First-principles data

r2SCAN+rVV10 run on orthorhombic Pca2₁ ZrO2, (111) film, biaxial in-plane strain of -2% finished: mean Born effective charge of Zr = 5.38 e, mean Born effective charge of O = -2.69 e
r2SCAN+rVV10 run on monoclinic (P21/c) HfO2 with Zr on 75% of the cation sites, with the dopants filling adjacent cation planes in turn, normal to the polar phase's a axis, stress-free, Zr24Hf8O64 cell finished: mean Born effective charge of Zr = 5.29 e, mean Born effective charge of Hf = 5.19 e, mean Born effective charge of O = -2.63 e
r2SCAN+rVV10 run on 25% Zr-substituted polar orthorhombic HfO2 (Pca21) with layer-by-layer dopant filling of adjacent cation planes normal to a, fully relaxed Hf24Zr8O64 supercell finished: mean Born effective charge of Zr = 5.29 e, mean Born effective charge of Hf = 5.23 e, mean Born effective charge of O = -2.62 e
r2SCAN+rVV10 run on N-doped monoclinic ZrO2 (P21/c) with N on 3.12% of anion sites and charge-compensating vacancies on 1.56% of O sites, epitaxially constrained to the polar phase's +2% biaxially strained (111) plane, in its own most stable orientation, Zr32O61N2 cell finished: mean Born effective charge of Zr = 5.28 e, mean Born effective charge of N = -3.21 e, mean Born effective charge of O = -2.67 e
r2SCAN+rVV10 run on HfO2 (tetragonal, P42/nmc) with [Zr] = 50% of cation sites and the dopants filling consecutive cation planes normal to the FE-phase a axis one by one, fully relaxed Hf16Zr16O64 supercell finished: mean Born effective charge of Zr = 5.40 e, mean Born effective charge of Hf = 5.32 e, mean Born effective charge of O = -2.68 e
r2SCAN+rVV10 run on ferroelectric orthorhombic (Pca2_1) ZrO2 with 3.12% uncompensated oxygen vacancies (per O site), (111) film under -2% biaxial epitaxial strain, Zr32O62 cell finished: mean Born effective charge of Zr = 5.29 e, mean Born effective charge of O = -2.73 e
r2SCAN+rVV10 run on m-ZrO2 (space group P21/c) with uncompensated oxygen vacancies at 4.69% of oxygen sites, fully relaxed Zr32O61 supercell finished: mean Born effective charge of Zr = 5.15 e, mean Born effective charge of O = -2.70 e